{"formula": "an extra F atom in amorphous TaC", "case": "in one cell, at the most stable site, with nearby atoms Ta 2.20, Ta 2.20, Ta 2.21 Å away, without zero-point energy", "xc": "r²SCAN", "remark": "not checked against measurements; a site's energy may be too low, if the glass itself settled; a most stable site has a host atom moved to another place, and a lower one may have been missed; a learned potential made the glass", "E_sol (most stable site, per atom, vs. F₂ gas) [eV]": -3.91}
{"formula": "hexagonal La₂O₃", "sg": "P3̄m1, No. 164", "case": "Ge_La–N_O, global-minimum configuration found for each charge state", "xc": "HSE", "remark": "not checked against measurements", "thermodynamic transition level ε(+2/0) relative to the valence band maximum at a hydrostatic volumetric strain of -1.5% [eV]": 2.038, "thermodynamic transition level ε(+2/0) relative to the valence band maximum at a hydrostatic volumetric strain of +1.5% [eV]": 2.053, "Fermi level above E_V at which the stable charge state changes between +2 and 0, with -2% biaxial strain in the (001) plane [eV]": 1.967, "Fermi level above E_V at which the stable charge state changes between +2 and 0, with +2% biaxial strain in the (001) plane [eV]": 2.023, "CTL (+2/0) from the valence band edge at -1% strain, [100] uniaxial loading, most favourable orientation [eV]": 2.039, "CTL (+2/0) from the valence band edge at +1% strain, [100] uniaxial loading, most favourable orientation [eV]": 2.081}
{"formula": "a single Ti adatom on Al(100)", "xc": "r²SCAN+rVV10", "remark": "functionals disagree on its spin", "adatom–Al bond length (shortest) at the lowest-barrier diffusion transition state [Å]": 2.54, "h_TS of the easiest hop (zero at the clean surface's outermost atom) [Å]": 1.68, "absolute Hirshfeld spin moment of the adatom at the saddle point of the easiest hop [μ_B]": 2.04}
{"formula": "antiparallel bilayer of GaSe-type AlS on PtS2 with its upper layer shifted 1/6 of the cell's long diagonal from AbC CbbC stacking", "case": "bottom-up site labels, anion sites upper case, layers lattice-matched by strain, AbC AccA located at 1/3", "xc": "r²SCAN+rVV10", "remark": "not checked against measurements", "energy relative to AbC AccA stacking [meV per unit cell]": 45.49, "interlayer distance between facing atomic planes [Å]": 3.491, "out-of-plane potential difference (top minus bottom, in vacuum) [mV]": 109.4}
{"formula": "bare Ru(0001)", "case": "band of the scissor of NH2 bonded to two Ru (one mode per cell) at the reacting site before the step NH2* → NH* + H* (earlier: NH2 is adsorbed alone), 1.0 nm² cell", "xc": "rev-vdW-DF2", "remark": "not checked against measurements", "infrared intensity per cell for polarization perpendicular to the surface [km/mol]": 29}
{"formula": "O elimination from adsorbed MoO₂(acac)2, giving MoO(acac)2* and O*, on Mo(110) at an H precoverage of 4.6 nm⁻²", "case": "1.75 nm² cell, acac: acetylacetonate", "xc": "harmonic transition-state theory on rev-vdW-DF2", "remark": "this method missed its lab check on clean surfaces' barriers; an adsorbed state may be short-lived; may be too fast, as any rise to the separated fragments isn't counted", "log10 of the forward rate constant in s⁻¹ at 200 °C": 10.4, "log10 of the forward rate constant in s⁻¹ at 300 °C": 10.8, "log10 of the forward rate constant in s⁻¹ at 400 °C": 11.2}
{"formula": "CH2OH adsorbed on Rh(111) precovered with 3.0 PF3 per nm²", "case": "1.01 nm² cell", "xc": "RPBE//rev-vdW-DF2", "remark": "the same calculation in rev-vdW-DF2 missed its lab check on clean surfaces", "energy of formation from CH₄(g), H₂O(g) and H₂(g) [eV]": 1.75, "change in adsorption energy relative to the clean surface (positive = weaker binding) [eV]": 0.00}
{"formula": "Ga vacancy with added 3 H near the interface of Al₂O₃ on GaN(0001)", "case": "3.4 Å inside GaN from interface 1, Al₂O₃/GaN on the (0001) Ga face", "xc": "r²SCAN", "remark": "one site in one model; includes a wider rearrangement of the stack; not checked against measurements", "binding energy (positive if bound) relative to 3 separate atoms of interstitial H 5.1 Å into the GaN (Fermi level at the CBM of GaN) [eV]": 9.44}
{"formula": "rutile GeO2", "sg": "P42/mnm", "case": "Hg on Ge's site, charge 0, spin 1, about D2h symmetry, nucleus: Hg with 6 O at 2.06 to 2.08 Å, part of the defect and with the most spin", "xc": "r²SCAN on HSE06 geometries", "remark": "the isotropic part lacks core polarization", "Fermi contact hyperfine coupling of ¹⁹⁹Hg [MHz]": -940, "anisotropic ¹⁹⁹Hg hyperfine constant b (A∥ = a + 2b) [MHz]": -19.5}
{"formula": "the reaction Al(CH3CH(CH2)CH3)Br* → Al(CH3CH(CH2)CH3)* + Br* on Al-terminated D023-ZrAl3(110)", "xc": "harmonic transition-state theory on RPBE//rev-vdW-DF2", "log10 of the forward rate constant in s⁻¹ at 200 °C": 10.8, "log10 of the forward rate constant in s⁻¹ at 300 °C": 11.0, "log10 of the forward rate constant in s⁻¹ at 400 °C": 11.2, "log10 of the reverse rate constant in s⁻¹ at 300 °C, per site at unit coverages": 10.2}
{"formula": "(101)-oriented alpha-cristobalite SiO₂ with 4.9 Q3 Si-OH surface sites per nm²", "case": "band of the antisymmetric C-H stretch of CH3 bonded to C (2 modes per cell) at the reacting site after the step O-MoCl4* + AlEt3 → O-MoEtCl3* + AlEt2Cl (earlier: MoCl5 binds at O-H and loses Cl as HCl), slab model with a cell area of 1.6 nm²", "xc": "r²SCAN+rVV10", "remark": "the product may have lower forms", "d_avg of the bonds involved in the stretching mode [Å]": 1.093, "interatomic force constant along the bond axis, from the Cartesian Hessian [eV/Å²]": 29.8}
{"formula": "bare Si(100), with buckled dimers (p(2×2))", "case": "C atom (in C8H21N2Si; bonded to N and 3 C; C-N 1.48 Å, C-C 1.53 Å) of reacted SiH2(NHtBu)2 (split into C8H21N2Si (on Si) and H (on Si)), coverage 0.42 per nm²", "xc": "HSE06 ΔSCF on r²SCAN+rVV10 geometries", "remark": "its lab check passed, but had no case like this; other products may be lower", "C 1s binding energy (referenced to the vacuum level of the adsorbate-free surface, calibrated to one measured line) [eV]": 291.63}